Relaxed structures from a DFT study of these cases:
- cleavage on the (100) plane of Pb (Fm-3m)
- the (100) surface of Pb (Fm-3m); cut between atomic planes 2.50 Å apart

They can include metastable forms, forms that only their symmetry keeps from distorting, and reference structures, such as a clean host or a free molecule. Many lattices were held, and may come from another functional. Learned potentials proposed many of the starting structures, and made any amorphous part.

The crystal (Pb), relaxed in r2SCAN with the lattice free:
{"group": "Fm-3m", "cell": {"a": 4.995}, "sites": [["Pb", "4a", 0, 0, 0]]}

A slab (7 Pb atoms), relaxed in r2SCAN with the first atom held:
7
Lattice="3.532 0 0 0 3.532 0 0 0 27.5" pbc="T T F"
Pb 0 0 13.743
Pb 1.764 1.785 6.335
Pb 3.517 0.017 8.639
Pb 1.765 1.775 11.28
Pb 1.746 1.76 16.204
Pb 0.013 3.526 18.849
Pb 1.762 1.756 21.152

The crystal (Pb), relaxed in PBEsol with the lattice free:
{"group": "Fm-3m", "cell": {"a": 4.934}, "sites": [["Pb", "4a", 0, 0, 0]]}

The crystal (Pb), relaxed in RPBE with the lattice free:
{"group": "Fm-3m", "cell": {"a": 5.106}, "sites": [["Pb", "4a", 0, 0, 0]]}
